crystal	space group	system	theory	remark	isotropic ¹³C hyperfine coupling constant [MHz]	dipolar ¹³C hyperfine coupling constant T (A∥ = a_iso + 2T) [MHz]	net spin within the atom's Voronoi cell [electrons]
4H-SiC	P6_3mc, #186	F(i)–Va(Si) center, 4H polytype, charge 0, spin 3/2, on the hexagonal site of Si, about Cs symmetry, nucleus: C with 4 Si at 1.87 to 1.90 Å, 2.87 Å from the atom with the most spin, mean of 2 alike	DD-PBE0 on HSE06 geometries	a state with opposed spins is lower; not HSE06's ground state	6.95	1.52	0.041